* CuSc3O5 [P21/m]: r2SCAN meta-GGA energy of formation -3.22 eV/atom